LAK on r2SCAN geometries run on amorphous InGaZnO4 of low density (5.24 g/cm³), In atom (bonded to 6 O; 3.38 Å from the defect) at interstitial H (charge -1; as H on metal; nearest metals Ga at 1.6 Å, In at 2.0 Å, Ga at 2.9 Å, Ga at 3.1 Å and Ga at 3.1 Å) (remark: such values missed their lab check, which had only other elements; a learned potential made the glass; usually not the lowest form at this charge) finished: ¹¹⁵In quadrupolar coupling constant C_Q = -245 MHz